{"compound": "orthorhombic Co1 Zn1 Zr1", "space_group": "Cmcm, #63", "method": "r²SCAN", "atomic volume [A^3/atom]": 15.2}
{"compound": "tetragonal Pr4 Sn15 Sr1", "space_group": "P4/mmm, #123", "system": "O in an interstitial position (O_i)", "method": "r²SCAN", "remark": "sensitive to the k-mesh", "Eb of one added O atom [eV]": 2.41}
{"compound": "Ag9GaSe6", "space_group": "P213", "method": "r2SCAN+rVV10", "bulk elastic modulus [GPa]": 62}
{"compound": "1T-CrSe2(0001) surface", "method": "r²SCAN", "E_surf [J m⁻²]": 0.12}
{"compound": "Sr2As2O7", "space_group": "P-1", "method": "HSE", "theoretical smallest valence-to-conduction band separation at the same k-point [eV]": 5.42}
{"compound": "orthorhombic As2 Ni1 Zr3(013) surface", "space_group": "Pnma, #62", "system": "spin polarization neglected", "method": "r²SCAN", "E_surf [J m⁻²]": 1.44}
{"compound": "BaSr3Ti4O12", "space_group": "Amm2", "method": "HSE", "E_form [eV/atom]": -3.26}
{"compound": "eta-Nb3Cr3C(111) surface", "method": "PET-MAD, on structures that it relaxed and DFT didn't", "remark": "on the Nb side of (111), next to Cr and Nb", "MLIP energy of adjacent coadsorbed H2 fragments (MLIP-relaxed structures) [eV]": -1.95}
{"compound": "tetragonal Ge2 Pt5(102) surface", "space_group": "P4/mmm, #123", "method": "r²SCAN", "E_surf [J m⁻²]": 1.28}
{"compound": "orthorhombic Cd12 Pd1 Te16 Zn3", "space_group": "Fmm2, #42", "method": "r2SCAN+rVV10", "E_form [eV/atom]": -0.45}
{"compound": "orthorhombic Al1 Mg2 N4 Sb1", "space_group": "Pmn2_1, #31", "method": "HSE", "net spin moment [Bohr magnetons per atom]": 0.00}
{"compound": "orthorhombic Ag3 Al1", "space_group": "Pmmn, #59", "method": "r²SCAN", "bulk elastic modulus [GPa]": 109}
{"compound": "TaW8", "space_group": "I4/mmm", "method": "r2SCAN+rVV10", "calculated density [g cm⁻³]": 19.05, "energy relative to competing phases [meV atom⁻¹]": 0, "cohesive energy of the solid [eV/atom]": 8.44, "D(EF) [per eV per atom]": 0.35}
{"compound": "Ti3GaC2 MAX phase", "method": "r²SCAN", "E_form [eV/atom]": -0.93}
{"compound": "monoclinic Nb1 O6 Sn1 Ta1", "space_group": "Cm, #8", "method": "r²SCAN", "E_form [eV/atom]": -2.58}
{"compound": "double perovskite Ba2TmNbO6", "method": "r2SCAN+rVV10", "calculated density [g cm⁻³]": 7.16, "energy relative to competing phases [meV atom⁻¹]": -88}